First-principles data

Mo2Ru2CN in Pm, neutral Ru vacancy (next to 1 C and 2 N), 36-atom cell, from the pure elements by r²SCAN => defect formation enthalpy ΔH$_f$ 1.11 eV
AuSr2N in R-3m, no. 166 by PBEsol => lowest optical-branch frequency at the BZ center (negative for an imaginary mode) 62.26 cm^-1
SrPdAl3 in I4mm, (100) surface, 13.0 Å film by mBEEF (remark: doubtful: it includes the strain energy of another functional's geometry) => surface formation energy 1.05 J/m2
AgInSeSO8 in Cm by HSE03 (remark: doubtful: it includes the strain energy of another functional's geometry) => mixing energy relative to AgInSe$_2$O$_8$ and AgInS$_2$O$_8$ in the C2/m structure 4.125 meV atom⁻¹
Hg3ZnS4 in Cm, (010) surface, 4.0 Å film by HISS+SOC (remark: doubtful: it includes the strain energy of another functional's geometry) => surface formation energy 0.21 J/m2
CaAg$_2$In in Fm-3m, No. 225, (110) facet, film 7.3 angstroms in thickness by r2SCAN+D3(BJ)-ATM => surface formation energy 0.89 J/m2
Ba$_3$Zn$_2$Ge$_4$ in C2/m, No. 12, (001) facet, film 8.9 angstroms in thickness by PBEsol => workfunction 3.36 eV
ZrNbGa in P4/nmm, No. 129, (100) facet, film 3.8 angstroms in thickness by r²SCAN => workfunction 3.78 eV
TiNbAlN in P-6m2 by HSE03 => electronic density of states near the Fermi level (within about 0.4 eV) 0.381 states/eV per atom
HfSn3S4Se4 in Cm, sheet, 1 layer by LDA (remark: doubtful) => electron affinity χ 6.07 eV
TaSn$_3$Se$_8$ in P-3m1, No. 164, neutral Sn vacancy defect (site 2 of 2), 36-atom supercell, referenced to the pure elements by r2SCAN+D3(BJ) => defect formation enthalpy ΔH$_f$ 5.05 eV
Mg$_8$In$_3$ in C2/m, No. 12, (001) facet, film 11.1 angstroms in thickness by r²SCAN => average nearest-neighbor distance 3.071 Å, film thickness (nucleus to nucleus) 9.685 Å, shortest interatomic distance 3.030 Å
Ba$_2$LaAu in P4mm, No. 99, (110) facet, film 8.3 angstroms in thickness by WC => workfunction 1.09 eV
Hf$_2$Zr$_2$VS$_{10}$ in C2/m, No. 12, Ga incorporated on the Zr sublattice, 1/4 substitution by vdW-DF-cx (remark: doubtful: it includes the strain energy of another functional's geometry) => substitution energy 3.98 eV
Ir$_4$Co in R-3m, No. 166, (10-11) facet, film 9.3 angstroms in thickness by PBEsol => calculated energy band gap 0.00 eV
CsRbTeF$_6$ in P3, No. 143, neutral Li at an interstitial site, 27 atoms/cell by DD-RSH-CAM (remark: doubtful) => calculated largest gap near E$_F$ 4.716 eV
BaCa$_2$Br$_6$ in P-31m, No. 162 by r²SCAN => formation energy -2.49 eV atom⁻¹
La4ZnCd2HgSi4 in C2 by TM => electronic density of states near the Fermi level (within about 0.4 eV) 0.604 states/eV per atom
ZnAu$_2$F$_8$ in P2$_1$/c, No. 14, Cd incorporated on the Zn sublattice, 1/4 substitution by DD-RSH-CAM => calculated largest gap near E$_F$ 7.756 eV, calculated highest occupied to lowest unoccupied eigenvalue gap 7.756 eV
GdPd$_2$Ga$_2$Si in Cmmm, No. 65 by HSE06 => formation energy -0.84 eV atom⁻¹
ZrNiSi in Pnma, No. 62, neutral Zr-on-Ni antisite defect, 24 atoms/cell by r2SCAN+rVV10 => electronic density of states near the Fermi level (within about 0.4 eV) 0.527 states/eV per atom
Fe$_5$Si$_3$ in I4/mcm, No. 140, Ge incorporated on the Si sublattice (next to 8 Fe and 2 Si), 1/12 substitution by PBEsol+DMFT => largest local d moment surviving at long times in the paramagnet 0.979 μ_B, largest instantaneous d-shell magnetic moment 1.930 μ_B
RbMgAuTe2 in C2/m, neutral Rb vacancy, 30-atom cell by HSE06 => calculated largest gap near E$_F$ 2.620 eV, calculated highest occupied to lowest unoccupied eigenvalue gap 0.000 eV
LaCoO$_3$ in Pnma, No. 62, (100) facet, film 8.0 angstroms in thickness by r²SCAN => magnetic moment per atom 0.50 μB/atom